optB88-vdW//rev-vdW-DF2 run on CoCl adsorbed on Al/Co-terminated CoAl(110) precovered with 6.6 H per nm², 0.91 nm² cell (remark: the same calculation in rev-vdW-DF2 missed its lab check on clean surfaces; the program warned about an electronic state) finished: change in adsorption energy from the clean surface (positive if weaker) = 0.13 eV
ωB97M-V//r2SCAN+rVV10 with a CCSD(T) cluster correction run on α-cristobalite SiO2(101) with 4.9 single silanols per nm², etch step (*O)3Si(OH) + HF(g) + NH3(g) → (*O)2SiF(OH) + *OH + NH3(g) (HF breaking the Si-O back bond, with NH3 as the proton's relay), 1.63 nm² cell (remark: r2SCAN+rVV10 missed its lab check on barriers; a barrierless path may exist; a higher saddle may lie on the way; the product is barely a minimum; the saddle covers only a later part of the step; the saddle covers only part of the step) finished: reverse barrier (from the adsorbed products) = 0.02 eV
RPBE//rev-vdW-DF2 run on reaction Ti(CH3)2(Cp)* → Ti(CH3)2* + (Cp)* on Si/Ti-terminated Ti5Si3(0001) (remark: the program warned about an electronic state; the saddle has no imaginary mode on a rigid slab; the barrier may be far too high, as the path may not begin at the reactant's lowest pose; an earlier saddle may be higher) finished: activation barrier from the adsorbed reactant = 0.70 eV
PBEsol run on Mo-for-Al substitution at the Σ5 (210)[001] symmetric tilt grain boundary in RuAl of CsCl type, one solute per 1.19 nm² of boundary area (remark: not checked against measurements) finished: Rice-Wang change in the work of separation per solute atom (negative if embrittling) (solute at its most stable site on either fracture surface) = 0.23 eV
r2SCAN run on copper substituting for silicon at the coincidence interface of B20-structure CoSi(001) with Ta-terminated TaN(0001) of WC type, area per solute 1.54 nm², supercell with 8:21 surface cells, rotation angle 0°, in-plane strains in TaN of -0.5% and -1.5% (remark: this method missed its lab check; an idealized interface, with no sites tried inside the TaN; r2SCAN probably overstates its magnetism; the host has moments that may be an artifact; the interface was relaxed in a higher electronic state; the conductor would break within itself first) finished: Rice-Wang change in the work of separation per solute atom (negative if embrittling) (solute on the CoSi fracture surface) = 0.54 eV, change in the work of separation per area (solute on the CoSi fracture surface) = 0.06 J/m²
r2SCAN run on interstitial Ir in amorphous SrTiO₃, charge q = 0, average of all cells (remark: a learned potential made the glass) finished: Bader charge of Ir (at the transition state of migration) = 0.16 e, net spin moment (at the transition state of migration) = 1 μB, distance from Ir to its nearest atom (at the transition state of migration) = 1.96 Å, strain energy of the glass (at the transition state of migration) = 2.85 eV
r2SCAN+rVV10 run on hydroxylated (001) surface of anatase TiO₂ with 4.7 terminal OH groups per nm², surface O atom (bonded to H and 2 Ti, and to Ti of the adsorbate; 1.2 Å below the adsorbate-free surface's top heavy atom) beside the adsorbed product of the step O-Ti(OEt)3* + H2O → O-Ti(OH)(OEt)2* + EtOH (earlier: Ti(OEt)4 monomer binds at O-H and loses OEt as EtOH), surface coverage 0.78 nm⁻² (remark: the real surface's full reconstruction is left out; the product may have lower forms) finished: bond length O-H = 0.97 Å, shortest bond length O-Ti = 2.08 Å, longest bond length O-Ti = 2.44 Å, bond length O-Ti (to the adsorbate) = 2.13 Å
PBEsol on r2SCAN+rVV10 geometries run on unsupported 6-cation-layer Hf₀.₅Zr₀.₅O₂ (100) slab cleaved from the antipolar Pbca phase, cations ordered in alternating Hf and Zr planes, 1 NH₃ added to each face of the 27 Å² surface cell, Miller indices for a 10.0 × 5.2 × 5.1 Å cell (remark: not checked against measurements; the bare film is only metastable) finished: energy change from the bare film (per NH3 taken up, negative if favorable) = -1.498 eV
RPBE//rev-vdW-DF2 run on elementary step cyclo[CH(SiH₂)CHCHCHCH]* → (Cp)* + SiH₂* on Mo/Si-terminated (110) tetragonal MoSi₂ finished: activation barrier from the adsorbed reactant = 0.58 eV
rev-vdW-DF2 run on SiH₃SiH₂SiH₂ on the Si-terminated CoSi₂(111) surface bearing 1.3 N,N′-diisopropylacetamidinate ligands per nm², 1.49 nm² cell, iPr-amd: N,N'-diisopropylacetamidinate (remark: this method missed its lab check on clean surfaces) finished: formation energy (against SiH4(g) and H2(g)) = -0.85 eV
r2SCAN on r2SCAN+rVV10 geometries run on bare non-crystalline Al₂O₃, surface Al atom (bonded to 5 O; 2.4 Å below the adsorbate-free surface's top heavy atom) beside intact adsorbed AlCl3, surface coverage 0.90 nm⁻² (remark: one small patch, and a learned potential made the glass; partly dissociated, with a bond stretched by over 18%; a bond of the surface opens) finished: Bader charge of Al (ground state) = 2.50 e, Bader charge of Al (with the core hole, counting its charge) = 2.94 e
r2SCAN ΔSCF run on amorphous oxide of Ga and Zn in the atomic ratio 1:1, O atom (neighbours Ga at 1.83 Å (which has 4 O), Ga at 1.87 Å (4 O), Zn at 1.93 Å (3 O); 2.88 Å from the defect) at an O vacancy holding two H (charge 0; as two H on metals; the missing O was bonded to 2 Ga and 1 Zn; nearest metals Ga at 1.8 Å, Ga at 2.1 Å, Zn at 2.1 Å, Ga at 3.5 Å and Zn at 3.7 Å) (remark: not checked against measurements; a learned potential made the glass) finished: core-level O 1s binding-energy shift (relative to its element's mean in the defect-free film) = 0.45 eV
HISS run on defect complex of an oxygen vacancy and an added sulfur atom near the a-HfO₂/a-In₃GaZn₂O₈ heterointerface, distance from interface 1 into the amorphous HfO₂: 0.1 Å (remark: one site in one model; the defect moves or rebonds away from this site; includes a wider rearrangement of the stack; its depth differs with its charge; the same calculation in HSE06 missed its lab check) finished: transition level above valence band of amorphous In3GaZn2O8 (+6/+4) = 1.68 eV, transition level above valence band of amorphous In3GaZn2O8 (+4/0) = 2.17 eV
r2SCAN with a full core hole run on amorphous In-Ga-Zn oxide (In:Ga:Zn = 3:2:1), O atom (neighbours Ga at 1.81 Å (which has 4 O), Zn at 1.94 Å (3 O), In at 2.09 Å (5 O); 2.86 Å from the defect) at an O vacancy (charge 0; the missing O was bonded to 1 Ga and 3 Zn; nearest metals Zn at 1.6 Å, Ga at 1.7 Å, Zn at 2.3 Å, Zn at 2.5 Å and In at 3.2 Å), 1 eV broadening, energy scale calibrated to ZnO's measured peak (remark: such values missed their lab check; a learned potential made the glass) finished: onset of the O K-edge absorption (where the cross-section reaches 0.25 Mb) = 532.24 eV, centroid of the O K-edge absorption (over 528 to 548 eV) = 538.58 eV, peak energy of the O K-edge absorption (1st of 3 peaks) = 534.2 eV, peak energy of the O K-edge absorption (2nd of 3 peaks) = 537.6 eV, peak energy of the O K-edge absorption (3rd of 3 peaks) = 544.3 eV
LAK on r2SCAN geometries run on amorphous oxide of In and Zn in the atomic ratio 1:1, Zn atom (bonded to 4 O at 1.92 to 2.11 Å), undefected host, quenched structure no. 7 (remark: such values missed their lab check; a learned potential made the glass) finished: quadrupole coupling C_Q of ⁶⁷Zn = 25.0 MHz
r2SCAN run on β-Ga2O3 (space group C2/m), C on O's site next to Ge on Ga's site, charge 0, at a 3-fold site of O and a 4-fold site of Ga, C1 symmetry, local vibrational mode: the highest of 2, mainly a stretch of Ge-C finished: share of the mode's kinetic energy (on the defect's C) = 0.90, share of the mode's kinetic energy (on a Ge 1.83 Å from the defect's C) = 0.06
PBEsol run on Sn_n (n = 6) on O-precovered Mo(110) (½ ML O in threefold hollows, 2×1 periodicity), no chemical reaction with the support (remark: the same calculation in r2SCAN+rVV10 missed its lab check; a larger cell may hold a lower, longer shape; rests on an intact structure that is metastable against reacting with the surface) finished: energy of the heaped or upright form less the flat-lying form = 0.45 eV
r2SCAN ΔSCF on HSE06 geometries run on amorphous Al₂O₃/amorphous InGaZn₄O₇ heterostructure, O atom (bonded to 3 Zn at 1.97 to 2.10 Å and 1 In at 2.10 Å; 2.9 Å from the defect's centre; 2.9 Å into the amorphous InGaZn4O7 from the interface) at an O vacancy with added N (charge -1; 2.1 Å into the amorphous InGaZn4O7 from the interface) in a stack (remark: atoms' shifts narrowly missed their lab check; one small model of the interface) finished: core-level O 1s binding-energy shift (relative to the mean line inside the amorphous InGaZn4O7 without the defect) = -1.06 eV
RPBE on r2SCAN geometries run on Ti₂N (space group P4₂/mnm), Zn atom occupying a Ti lattice site (ZnTi), rich limits from the elemental reference phases or the onset of spontaneous vacancy formation, neglecting secondary compound phases (remark: not checked against measurements) finished: solution energy (Ti-rich, Zn from bulk Zn) = 3.03 eV, solution energy (N-rich, Zn from bulk Zn) = 1.26 eV
r2SCAN ΔSCF on r2SCAN+rVV10 geometries run on adsorbate-free Ru(0001), surface Ru atom (bonded to 9 Ru, and to W of the adsorbate; level with the adsorbate-free surface's top heavy atom) beside the adsorbed product of the step W(CO)6 → W(CO)5* + CO*, surface coverage 0.99 nm⁻² (remark: its lab check passed, but had no case like this; the product may have lower forms) finished: core-level Ru 3d5/2 binding energy (from the Fermi level, calibrated to one measured line) = 279.66 eV, core-level Ru 3d5/2 binding-energy shift (relative to the substrate's own line) = -0.33 eV, initial-state part of the Ru 3d5/2 shift (relative to the substrate's own line) = -0.26 eV, final-state (screening) part of the Ru 3d5/2 shift (relative to the substrate's own line) = -0.07 eV
PBEsol (partly with r2SCAN force constants) + T-matrix and Boltzmann transport run on GaInZnO₄ (space group R3m), Ca atom occupying a Ga lattice site (CaGa), ordered model, q = -1, n_def = 1×10²⁰ cm⁻³, without phonon-carrier scattering (remark: the same calculation in r2SCAN missed its lab check on dopants that give free carriers; the defect's scattering is probably a little low; the real, disordered material conducts heat much less well) finished: mean phonon-defect scattering rate (1.5 THz) = 0.98 ns⁻¹
harmonic transition-state theory on rev-vdW-DF2 run on SiH₃N(CH₃)₂* splitting into N(CH₃)₂* and SiH₃* on the (112) facet of tetragonal WSi₂, Si-terminated, with 14.5 Si per nm² preadsorbed, A = 1.24 nm² (remark: this method missed its lab check on clean surfaces' barriers; the search may have missed a lower arrangement of the layer; may be too fast, as any rise to the separated fragments isn't counted) finished: log10 of the forward rate constant in s⁻¹ (200 °C) = 7.8, log10 of the forward rate constant in s⁻¹ (300 °C) = 8.6, log10 of the forward rate constant in s⁻¹ (400 °C) = 9.2, log10 of the reaction probability per collision from the gas (300 °C) = -0.4
HSE06 run on 3C-SiC (space group F4̄3m), migration of the Sb_Si–V_Si pair, path: the lowest for long-range travel, charge +1 (remark: not checked against measurements) finished: migration barrier = 6.48 eV, migration volume (positive if pressure raises the barrier) = 11.7 Å³, slope of the migration barrier with tensile biaxial strain in the (001) plane (minimum over orientations) = -355 meV/%, slope of the migration barrier with tensile biaxial strain in the (001) plane (maximum over orientations) = 33 meV/%, slope of the migration barrier with tensile strain under uniaxial stress along [110] (minimum over orientations) = -197 meV/%, slope of the migration barrier with tensile strain under uniaxial stress along [110] (maximum over orientations) = 48 meV/%
LAK on r2SCAN geometries run on amorphous oxide of Ga and Zn in the atomic ratio 1:5, Zn atom (bonded to 4 O at 1.95 to 2.03 Å), undefected host, quenched structure no. 7 (remark: such values missed their lab check; a learned potential made the glass) finished: quadrupole coupling C_Q of ⁶⁷Zn = 11.6 MHz
r2SCAN+rVV10 run on otherwise hydrogen-covered germanium (001)-(2×1) surface, reaction GeH3SiH3(g) → GeH3* + SiH3* (dissociative adsorption) at the two atoms of one dimer (bare Ge and bare Ge), surface supercell of 2.56 nm² finished: Ge-Ge distance at the transition state (a bond that the reaction forms) = 2.82 Å, Si-Ge distance at the transition state (a bond that the reaction forms) = 3.38 Å, Ge-Si distance at the transition state (a bond that the reaction breaks) = 2.57 Å, lower bound on the transition state's imaginary frequency = 105 cm-1
r2SCAN with HSE06 band edges run on Si₂CN₄ (space group Aea2), Sn atom occupying a Si lattice site (SnSi) (remark: may be too deep; such peaks were too low in GaN) finished: emission peak if radiative (hole capture at charge -2) = 2.31 eV
RPBE on r2SCAN geometries run on Ti2AlN (space group P63/mmc), Y migration by the vacancy mechanism, on Al's site, paired with a vacancy of Al (remark: not checked against measurements; an upper bound; activation energies built on it missed their lab check) finished: migration barrier (within the (001) plane) = 0.73 eV, top of the highest hop in which the guest moves (above the lowest guest-vacancy pair) = 0.08 eV
r2SCAN on HSE06 geometries run on HfO2 (space group Pca21), W on Hf's site, charge -1, spin 3/2, about C1 symmetry, nucleus: Hf with 7 O at 2.05 to 2.27 Å, 3.4 Å from the atom with the most spin (remark: hardly checked against measurements for such a metal; the electron may be partly the host's own; the isotropic part lacks core polarization) finished: isotropic ¹⁷⁷Hf hyperfine coupling a = 6.85 MHz, axial ¹⁷⁷Hf hyperfine coupling b (A∥ = a + 2b) = 0.17 MHz
r2SCAN+rVV10 run on an antiparallel bilayer of MgBr2 on ZrSe2 in AbC AcB stacking, sites lettered from the bottom, anions in capitals, strained to a common lattice (remark: not checked against measurements) finished: valence band maximum relative to the vacuum above (at Γ) = -5.910 eV, share of the valence band maximum on layer 1 from the bottom = 100 %, share of the valence band maximum on layer 2 from the bottom = 0.00 %, conduction band minimum relative to the vacuum above (at M) = -5.037 eV, share of the conduction band minimum on layer 1 from the bottom = 100 %, share of the conduction band minimum on layer 2 from the bottom = 0.00 %
HSE06 run on SiO₂ film on the Si(001) substrate, Si atom (bonded to 1 P at 2.29 Å and 3 Si at 2.34 to 2.41 Å; bonded to the added P; 1.9 Å into the Si from the interface) at a Si dangling bond (backed by three Si, a model of the Pb1 centre) with P in place of the Si (charge 0; 0.6 Å into the Si from the interface) in a stack (remark: one small model of the interface) finished: intrinsic-atomic-orbital (IAO) charge of Si (ground state) = 0.02 e
PBEsol run on Sn diffusion in fcc Ir (bulk) (remark: the same calculation in r2SCAN missed its lab check) finished: activation energy including any defect formation = 4.21 eV
binary-encounter-Bethe (BEB) theory on G0W0 levels//ωB97X-D3(BJ) run on gaseous FeF(CO)2, name: dicarbonylfluoroiron (remark: not checked against measurements; a ground state's spin is unsure) finished: total electron-impact ionization cross section at 50 eV = 9.40 Å², total electron-impact ionization cross section at 70 eV = 10.7 Å², total electron-impact ionization cross section at 100 eV = 11.2 Å², total electron-impact ionization cross section at 200 eV = 10.0 Å², total electron-impact ionization cross section at 500 eV = 6.61 Å², total electron-impact ionization cross section at 1000 eV = 4.21 Å²